DFT results

Gd2O5Zr (space group Cmcm) by HSEsol → calculated band gap Eg 5.22 eV
AsPdRu (space group F-43m), (110)-oriented surface, thickness t = 8.1 Å by HSE06 → calculated band gap Eg 0.00 eV